* Cs3Sn2Br9 (space group P63mc): r2SCAN+rVV10 with independent particles and HSE06's gap high-frequency dielectric constant ε_∞ in the independent-particle approximation 4.06, spread in the absorption edge across light polarizations 0.00 eV, theoretical maximum solar cell efficiency for a film 50 nm thick 4.7 %, optical absorption coefficient α at 589 nm 0.00 per μm
* WSi2N4 (space group R3m): evGW0 from r2SCAN E_g^dir (evGW₀) 3.18 eV
* TiNbRu2 (space group R-3m): GGA-PBEsol formation energy -0.45 eV atom⁻¹
* vacancy-ordered double perovskite thallium hexachlorozirconate (space group Fm-3m): HSE calculated E_g 4.67 eV
* Ca4Al4Si4H3 (space group P3m1): r²SCAN cell volume per atom 18.4 Å³ per atom
* NaGeTe (space group P4/nmm): r²SCAN magnetic moment 0.00 μ_B/atom
* alpha-B2O3 (space group P3121): HSE calculated minimum direct energy gap 8.77 eV
* Ca2Tl8N (space group P-3m1), wavelength: 633, thickness: 10: r2SCAN+rVV10, from the optical spectrum free-carrier plasma frequency ω_p 4.56 eV
* LiAlSi2S6 (space group Fdd2): r²SCAN cell volume per atom 22.4 Å³ per atom
* aurous sulfide (space group Pn-3m), temperature: 300, carriers: holes, doping: 19: r²SCAN hole POP scattering rate at 300 K (undoped crystal) 6.0 per ps, ε_∞ (AMSET input) 6.9
* Th2IrReI2 (space group R3m): r²SCAN (remark: the magnetic order is undecided) magnetic moment 0.07 μ_B/atom
* HfTi2W5 (space group I4/mmm): PET-OMAD, Reuss's bound at 300 K (on a structure that the potential relaxed and DFT didn't) Reuss bulk modulus at 300 K from a machine-learning interatomic potential 200 GPa
* KTlCl2 (space group Fm-3m): r2SCAN+rVV10 ε(0) 16.0
* K2TiWO6 (space group R3m): HSE calculated minimum direct energy gap 3.47 eV
* SrSbO2Br (space group Cmcm): HSE06, of the electrons alone, at long wavelengths double refraction 0.131, index of refraction (n) 1.980
* BiHfSbO6 (space group P312): DD-r2SCANH with spin-orbit coupling calculated E_g 3.72 eV